beta-germanium nitride, Si substitutional on Ge (Si_Ge), 1 out of 12 by PET-OMat-S+D3(BJ) (machine-learned potential) => substitutional energy -2.43 eV
B2NP (R3m), Ge substitutional on B (Ge_B) (next to 1 N), 1 out of 26 by LAK (remark: doubtful: it includes the strain energy of another functional's geometry) => substitutional energy 6.62 eV
zinc-blende silicon carbide, Al substitutional on Si (Al_Si), 1 out of 27 by MACE-MPA-0 (machine-learned potential) => substitutional energy 0.54 eV
Cr3Ga (Pm-3n), Mn substitutional on Cr (Mn_Cr), 1 out of 24 by r²SCAN (remark: doubtful) => substitutional energy 0.16 eV
AuCuSn2 (P3m1), Li substitutional on Cu (Li_Cu) (site 3 of 3), 1 out of 9 by GGA-PBEsol => substitutional energy -0.36 eV
CdSc2S4 (I-4), Pb substitutional on Sc (Pb_Sc) (site 2 of 2), 1 out of 10 by r²SCAN (remark: doubtful: it includes the strain energy of another functional's geometry) => substitutional energy 4.48 eV
LaNi2Ge2 (I4/mmm), Pt substitutional on Ni (Pt_Ni), 1 out of 10 by GGA-PBE (remark: doubtful: it includes the strain energy of another functional's geometry) => substitutional energy -0.55 eV
NbSiC2 (P6_3mc), As substitutional on C (As_C) (next to 3 Nb and 1 Si), 1 out of 16 by r²SCAN+D3(BJ)-ATM => substitutional energy 1.35 eV
Si4GeC3 (P-43m), P substituting for Ge, 1 in 4 by r²SCAN+rVV10 (remark: doubtful: it includes the strain energy of another functional's geometry) => substitutional energy -2.69 eV
La4Sb3 (I-43d), Bi substitutional on Sb (Bi_Sb), 1 out of 12 by GGA-PBEsol => substitutional energy 0.46 eV
yttrium platinum bismuthide (YPtBi) (F-43m), Ag substitutional on Bi (Ag_Bi), 1 out of 8 by MACE-MPA-0 (machine-learned potential) => substitutional energy 1.58 eV
Si2CGe (P3m1), Bi substitutional on Ge (Bi_Ge), 1 out of 9 by r²SCAN (remark: doubtful: it includes the strain energy of another functional's geometry) => substitutional energy 3.04 eV
NiAl (R-3m), Mn substituting for Ni, 1 in 16 by GGA-PBE => substitutional energy 0.72 eV
Zn2SiGeAs4 (I-4), In substitutional on Si (In_Si), 1 out of 4 by PET-OMat-S (machine-learned potential) => substitutional energy 0.30 eV
GeSb2STe3 (R3m), Ga substituting for Ge, 1 in 4 by rVV10 => substitutional energy -0.05 eV
MgCl2 (P42/mnm), S substituting for Cl, under -1% of biaxial strain in the (001) plane, 1 in 16 by r²SCAN (remark: doubtful: it includes the strain energy of another functional's geometry) => substitutional energy 2.74 eV
FePd (R-3m), Cr substituting for Fe, 1 in 16 by PET-OMat-S (machine-learned potential) => substitutional energy 0.28 eV
A15 Nb3Au, Ni substitutional on Au (Ni_Au), 1 out of 8 by GGA-PBEsol => substitutional energy 0.32 eV
calcium chloride (CaCl2) (R-3m), S substitutional on Cl (S_Cl), 1 out of 32 by PBE+D3(BJ) => substitutional energy 3.46 eV
IrCo3Si4 (R3), Fe substituting for Ir, 1 in 4 by GGA-PBEsol => substitutional energy 0.00 eV
Sn4S5Se3 (Pm), Bi substituting for Se (site 3 of 3), 1 in 6 by PBE+D3(BJ) (remark: doubtful) => substitutional energy 1.23 eV
ScAl2Ga3As6 (P31m), Mg substitutional on Al (Mg_Al), 1 out of 6 by r²SCAN (remark: doubtful: it includes the strain energy of another functional's geometry) => substitutional energy 1.02 eV
ordered AlP0.25As0.75 (Pmm2), Te substitutional on As (Te_As) (site 2 of 2), 1 out of 12 by LAK (remark: doubtful: it includes the strain energy of another functional's geometry) => substitutional energy 1.86 eV
ZrTi3O8 (C222), Br substituting for O (site 2 of 3), 1 in 24 by SevenNet-0 (machine-learned potential) => substitutional energy 3.97 eV
theta-Al2Cu (I4/mcm), Ga substitutional on Al (Ga_Al), 1 out of 16 by GGA-PBE => substitutional energy 0.17 eV
BeCd3Zn2S6 (P3m1), Bi substituting for Cd (site 1 of 3), 1 in 9 by r²SCAN => substitutional energy 2.85 eV
WSiC2 (P3m1), B substitutional on Si (B_Si) (site 2 of 2), 1 out of 8 by PET-MAD-S 1.6 (machine-learned potential) => substitutional energy 1.52 eV
YTaW4 (F-43m), Mo substitutional on Ta (Mo_Ta), 1 out of 4 by revTPSS (remark: doubtful: it includes the strain energy of another functional's geometry) => substitutional energy 0.86 eV
α-silicon nitride (P31c), Bi substitutional on Si (Bi_Si) (site 1 of 2), 1 out of 12 by GGA-PBEsol (remark: doubtful) => substitutional energy 7.85 eV
ordered Ge0.1Si0.9 (Cm), B substitutional on Si (B_Si) (site 3 of 9), 1 out of 27 by SevenNet-0 (machine-learned potential) => substitutional energy 0.81 eV
TaSi5C6 (P3m1), B substitutional on C (B_C) (site 3 of 6), 1 out of 24 by PET-OMat-S (machine-learned potential) => substitutional energy 1.85 eV
MnFe2Al (Immm), Cd substitutional on Al (Cd_Al), biaxial ε_∥ = +0.75% in (100) ({110} in cubic indices), 1/8 substitution by MACE-MPA-0+D3(BJ) (machine-learned potential) => substitutional energy 3.06 eV